First-principles data

WC predicts that AlInMnNi intermetallic (P4/mmm) has a magnetic moment of 0.64 μB/atom.